* (10-10)-oriented nickel monoaluminide surface [R-3m], 5.5 Å thick layer: PBE electronic density of states near the Fermi level (within about 0.2 eV) 0.737 states/eV per atom
* (11-20)-oriented Mn2BiAs surface [P-6m2], 5.7 Å thick layer: PBEsol electron work function 4.40 eV
* SnGeSi2O8 [P1]: PBE mixing enthalpy with respect to C2 GeSiO4 and C2 SnSiO4 -0.109 meV atom⁻¹
* (110)-oriented thorium tetrachloride surface [I4_1/amd], 11.9 Å thick layer: r2SCAN+rVV10 (remark: doubtful: it includes the strain energy of another functional's geometry) surface energy per unit area 0.42 J m⁻²